Computed values

Calculations on monoclinic Mo3NbO11 (P21/m) with r2SCAN+U+rVV10 yield an atomic volume of 15 Å3/atom. With r²SCAN, we obtain for the cubic O5Ta2 (1 1 1) surface (Pm-3m) (remark: may be polar) a γ_surf of 1.0 J/m^2.